First-principles data

intact Ga–O bond near the amorphous HfO2/amorphous InGa3Zn2O8 interface, 2.2 Å into the amorphous InGa3Zn2O8 from interface 1, total charge 0, reaction: Ga-O + NH3 → Ga-NH2 + H-O by DFT (r2SCAN) (remark: one path at one site in one model; more than one step, with one saddle converged; not checked against measurements) -> ETS − E(site⁰) − E(NH3, gas) 1.34 eV